| compound | symmetry | functional | result | observed |
|---|---|---|---|---|
| FeVO4 | P-43m | DFT (r2SCAN) | r2SCAN full-QHA average linear CTE at 300 K -0.2 ×10⁻⁶ K⁻¹; fraction of the positive contribution to thermal expansion canceled by modes with negative Grüneisen parameters at 300 K (r2SCAN) 109 % | - |
| monoclinic LiLa₂LuSi₂O₈F₂ | P2₁ | DFT (r2SCAN) | r2SCAN full-QHA average linear CTE at 300 K 9.5 ×10⁻⁶ K⁻¹; fraction of the positive contribution to thermal expansion canceled by modes with negative Grüneisen parameters at 300 K (r2SCAN) 0.00 %; minimum eigenvalue of the thermal expansion tensor at T = 300 K calculated with r2SCAN -1.3 ×10⁻⁶ K⁻¹; maximum coefficient of linear thermal expansion in any direction at 300 K (r2SCAN) 21.7 ×10⁻⁶ K⁻¹ | - |
| monoclinic Hf₆C₂N₅ | C2/m | DFT (r2SCAN) | r2SCAN full-QHA average linear CTE at 300 K 6.5 ×10⁻⁶ K⁻¹; fraction of the positive contribution to thermal expansion canceled by modes with negative Grüneisen parameters at 300 K (r2SCAN) 0.00 % | - |
| anatase-type ZrO₂ | I4₁/amd | DFT (r2SCAN) | r2SCAN full-QHA average linear CTE at 300 K 1.9 ×10⁻⁶ K⁻¹; fraction of the positive contribution to thermal expansion canceled by modes with negative Grüneisen parameters at 300 K (r2SCAN) 50 % | ZrO2 (phase not stated): linear thermal expansion coefficient = 8 10⁻⁶/K |
| CaGe2O5 | C2/c | DFT (r2SCAN) | r2SCAN full-QHA average linear CTE at 300 K 8.9 ×10⁻⁶ K⁻¹; fraction of the positive contribution to thermal expansion canceled by modes with negative Grüneisen parameters at 300 K (r2SCAN) 0.00 % | - |
| Ta2Co2GaSb | I-42d | r2SCAN+rVV10 | r2SCAN full-QHA average linear CTE at 300 K 6.5 ×10⁻⁶ K⁻¹; fraction of the positive contribution to thermal expansion canceled by modes with negative Grüneisen parameters at 300 K (r2SCAN) 0.00 % | - |
| rock-salt NbC | Fm-3m | DFT (r2SCAN) | r2SCAN full-QHA average linear CTE at 300 K 7.0 ×10⁻⁶ K⁻¹; fraction of the positive contribution to thermal expansion canceled by modes with negative Grüneisen parameters at 300 K (r2SCAN) 0.00 % | linear thermal expansion coefficient = 6.7 10⁻⁶/K (fcc) |
| tetragonal Ta₈W | I4/mmm | r2SCAN+rVV10 | r2SCAN full-QHA average linear CTE at 300 K 6.3 ×10⁻⁶ K⁻¹; fraction of the positive contribution to thermal expansion canceled by modes with negative Grüneisen parameters at 300 K (r2SCAN) 0.00 % | - |
| cubic K₂LaSb₃O₁₀ | P23 | DFT (r2SCAN) | r2SCAN full-QHA average linear CTE at 300 K 7.9 ×10⁻⁶ K⁻¹; fraction of the positive contribution to thermal expansion canceled by modes with negative Grüneisen parameters at 300 K (r2SCAN) 0.00 % | - |
| tetragonal Mn₃TiN₄ | P4/mmm | DFT (r2SCAN) | r2SCAN full-QHA average linear CTE at 300 K 10.3 ×10⁻⁶ K⁻¹; fraction of the positive contribution to thermal expansion canceled by modes with negative Grüneisen parameters at 300 K (r2SCAN) 2 % | - |
| CuV2O6 | P21/c | DFT (r2SCAN) | r2SCAN full-QHA average linear CTE at 300 K 9.7 ×10⁻⁶ K⁻¹; fraction of the positive contribution to thermal expansion canceled by modes with negative Grüneisen parameters at 300 K (r2SCAN) 7 % | - |
| cubic Sr₈NiFe₆RhO₂₄ | Pm-3m | DFT (r2SCAN) | r2SCAN full-QHA average linear CTE at 300 K 15.0 ×10⁻⁶ K⁻¹; fraction of the positive contribution to thermal expansion canceled by modes with negative Grüneisen parameters at 300 K (r2SCAN) 0.00 % | - |
| cubic LiFe₇Co₁₆Sn₇P | F-43m | DFT (r2SCAN) | r2SCAN full-QHA average linear CTE at 300 K 11.0 ×10⁻⁶ K⁻¹; fraction of the positive contribution to thermal expansion canceled by modes with negative Grüneisen parameters at 300 K (r2SCAN) 0.00 % | - |
| V5S8 | C2/m | DFT (r2SCAN) | r2SCAN full-QHA average linear CTE at 300 K 12.7 ×10⁻⁶ K⁻¹; fraction of the positive contribution to thermal expansion canceled by modes with negative Grüneisen parameters at 300 K (r2SCAN) 0.00 % | - |
| rhombohedral Ti₃Au₂C₂ | R-3m | DFT (r2SCAN) | r2SCAN full-QHA average linear CTE at 300 K 10.9 ×10⁻⁶ K⁻¹; fraction of the positive contribution to thermal expansion canceled by modes with negative Grüneisen parameters at 300 K (r2SCAN) 0.00 %; minimum eigenvalue of the thermal expansion tensor at T = 300 K calculated with r2SCAN 8.8 ×10⁻⁶ K⁻¹; maximum coefficient of linear thermal expansion in any direction at 300 K (r2SCAN) 12.4 ×10⁻⁶ K⁻¹ | - |
| tetragonal Na₂PtCuAl₄Ge₂ | I4/mmm | DFT (r2SCAN) | r2SCAN full-QHA average linear CTE at 300 K 21.5 ×10⁻⁶ K⁻¹; fraction of the positive contribution to thermal expansion canceled by modes with negative Grüneisen parameters at 300 K (r2SCAN) 0.00 % | - |